HgBi2 in I4/mmm by r2SCAN+rVV10 → absorption cross section per unit volume of a small sphere in water from 400 to 700 nm 20 μm²/μm³, absorption cross section per unit volume of a small sphere in water from 700 to 1350 nm 2.8 μm²/μm³
Ni6ZnB3 in Cmc21 by r²SCAN → absorption cross section per unit volume of a small sphere in water from 400 to 700 nm 19 μm²/μm³, absorption cross section per unit volume of a small sphere in water from 700 to 1350 nm 5.4 μm²/μm³
YHfNi2Al4 in Amm2 by r²SCAN → absorption cross section per unit volume of a small sphere in water from 400 to 700 nm 15 μm²/μm³, absorption cross section per unit volume of a small sphere in water from 700 to 1350 nm 4.0 μm²/μm³
Nb4NiInC2 in P-6m2 by r²SCAN → absorption cross section per unit volume of a small sphere in water from 400 to 700 nm 11 μm²/μm³, absorption cross section per unit volume of a small sphere in water from 700 to 1350 nm 3.9 μm²/μm³